Simulation summary

| Crystal | Space group | System | Theory | Remark | Result |
|---|---|---|---|---|---|
| cubic MnCaF$_{6}$ | #225 | (001) facet, 4.0 Å film | hybrid DFT (HSE06) | - | electron affinity (EA) 5.52 eV |
| TaMo3Se6Te2 | Cm | - | r²SCAN+D3(BJ) | - | mean atomic volume 22.1 Å³/atom |
| tetragonal Sc$_{2}$S | #129 | - | HISS | - | DOS near E$_{F}$ (about ±0.4 eV) 0.485 states/eV per atom |
| rhombohedral TlAgNa$_{2}$F$_{6}$ | #146 | - | DD-RSH-CAM | doubtful | calculated widest band gap in the vicinity of the Fermi level 5.831 eV |